DFT results

Crystal & Space group & System & Method & Remark & Result \\
\hline
Zr2PbO2 & I4/mmm & neutral Pb vacancy, 25-atom cell & DFT (r2SCAN) & - & DOS within ~0.4 eV of E$_{F}$ 0.436 states/eV per atom \\
C$_{3}$Mo$_{4}$Ta$_{2}$ & C2/m & neutral molybdenum self-interstitial, 27-atom simulation cell & rMS-RPBEl & - & DOS within ~0.4 eV of E$_{F}$ 0.478 states/eV per atom \\
Au$_{3}$Sn$_{2}$Sr & P$\bar{1}$ & neutral vacant gold site (12-fold site), 24-atom simulation cell & TASK & - & DOS within ~0.4 eV of E$_{F}$ 0.304 states/eV per atom \\
Pt$_{9}$V$_{2}$Zn & P4/mmm & neutral vacant platinum site (site 3 of 4), 48-atom simulation cell & DFT (r2SCAN) & - & DOS within ~0.4 eV of E$_{F}$ 0.762 states/eV per atom; spin polarisation near the Fermi level 36.42 %; total magnetic moment per cell 7.142 Bohr magnetons; maximum local spin moment 1.359 Bohr magnetons \\
Zr2MgTi5Ru4 & I4/mmm & middle pair & DFT (PBEsol) & - & DOS within ~0.4 eV of E$_{F}$ 0.720 states/eV per atom; defect–defect interaction energy (negative if attractive) -0.035 eV \\
ClHf$_{2}$Pd$_{2}$Te$_{7}$ & Cm & two widely spaced dopants & MS-PBEl & - & DOS within ~0.4 eV of E$_{F}$ 0.391 states/eV per atom \\
AuPt$_{3}$Sb$_{8}$ & R$\bar{3}$ & silicon dopant on an antimony site (next to 1 Au, 2 Pt and 1 Sb), sublattice concentration 1/16 & DFT (PBEsol) & - & DOS within ~0.4 eV of E$_{F}$ 0.258 states/eV per atom \\
CCrTi & P$\bar{6}$2m & - & DFT (r2SCAN) & - & DOS within ~0.4 eV of E$_{F}$ 0.362 states/eV per atom; spin polarisation near the Fermi level -52.29 %; maximum local spin moment 1.529 Bohr magnetons \\
cubic perovskite BaFeO$_{3}$ & - & cadmium dopant on an iron site, sublattice concentration 1/7 & DFT (r2SCAN) & - & DOS within ~0.4 eV of E$_{F}$ 0.099 states/eV per atom; spin polarisation near the Fermi level 88.62 %; total magnetic moment per cell 22 Bohr magnetons \\
ZrTi6Sn4 & R-3m & - & hybrid DFT (HSE06) & - & DOS within ~0.4 eV of E$_{F}$ 0.721 states/eV per atom \\
Co$_{4}$MgZr$_{3}$ & C2/m & - & DFT (PBEsol) & - & DOS within ~0.4 eV of E$_{F}$ 0.709 states/eV per atom; spin polarisation near the Fermi level 10.21 %; maximum local spin moment 0.697 Bohr magnetons \\
B$_{2}$GaInNb$_{4}$ & P$\bar{6}$m2 & germanium dopant on a gallium site, sublattice concentration 1/4 & DFT (r2SCAN) & - & DOS within ~0.4 eV of E$_{F}$ 0.333 states/eV per atom \\
HfS$_{2}$TaTe$_{2}$ & P3m1 & antimony dopant on a sulfur site (next to 3 Ta), sublattice concentration 1/8 & rVV10 & - & DOS within ~0.4 eV of E$_{F}$ 0.450 states/eV per atom \\
RhSbY & F$\bar{4}$3m & - & rMS-RPBEl & - & DOS within ~0.4 eV of E$_{F}$ 0.893 states/eV per atom \\
Al$_{4}$C$_{6}$Hf$_{2}$Zr & R$\bar{3}$m & - & hybrid DFT (HSE06) & - & DOS within ~0.4 eV of E$_{F}$ 0.090 states/eV per atom \\
AgCuS6 & P-1 & neutral S vacancy (next to 2 Cu and 1 S), 32-atom cell & r2SCAN+D3(BJ) & - & DOS within ~0.4 eV of E$_{F}$ 0.312 states/eV per atom \\
B$_{6}$MoZr$_{2}$ & P6/mmm & - & HISS & - & DOS within ~0.4 eV of E$_{F}$ 0.212 states/eV per atom \\
Au$_{3}$Cu$_{2}$In$_{3}$Pd & P$\bar{6}$2m & - & SOGGA & - & DOS within ~0.4 eV of E$_{F}$ 0.324 states/eV per atom \\
half-Heusler BiPdYb & - & neutral ytterbium self-interstitial, 24-atom simulation cell & hybrid DFT (HSE06) & doubtful & DOS within ~0.4 eV of E$_{F}$ 0.727 states/eV per atom \\
Al$_{4}$MoTi & I$\bar{4}$m2 & neutral vacant molybdenum site, 48-atom simulation cell & r2SCAN+SOC & - & DOS within ~0.4 eV of E$_{F}$ 0.510 states/eV per atom \\
AlB2-type B$_{2}$Ti & P6/mmm & gallium dopant on a titanium site, sublattice concentration 1/8 & DFT (PBEsol) & - & DOS within ~0.4 eV of E$_{F}$ 0.146 states/eV per atom \\
In$_{3}$MgSr & I$\bar{4}$m2 & - & SCAN+rVV10 & - & DOS within ~0.4 eV of E$_{F}$ 0.259 states/eV per atom \\
C$_{2}$NbTaTi$_{2}$ & P3m1 & neutral vacant niobium site (site 1 of 2), 48-atom simulation cell & hybrid DFT (HSE06) & - & DOS within ~0.4 eV of E$_{F}$ 0.539 states/eV per atom \\
La$_{2}$P$_{2}$PdPt & P$\bar{6}$m2 & neutral argon interstitial, 24-atom simulation cell & hybrid DFT (HSE06) & - & DOS within ~0.4 eV of E$_{F}$ 0.207 states/eV per atom \\